DFT results

1. Ni1 Si1 (Pmmn, No. 59), -4.5% uniaxial strain along [001]: r²SCAN distance from silicon to the furthest atom in its first coordination sphere 2.625 Å, ⟨ε_⊥⟩ 1.558 %
2. Li3 Ni2 O6 V1 (C2/m, No. 12): r²SCAN net magnetization 0.33 μB per atom
3. YInN2 (P4/mmm): PET-OMat-S (machine-learned potential) formation enthalpy -0.74 eV atom⁻¹
4. Mg1 O1, +2.4% biaxial strain in the (001) plane: GGA-PBE hole conductivity effective mass (directional harmonic mean) 0.833 m_0